Calculated properties

Formula	Space group	System	Theory	net magnetization [μB/atom]
LaMnAs	P4/nmm, tetragonal	(100) surface plane, 6.0 Å film	r2SCAN+rVV10	0.65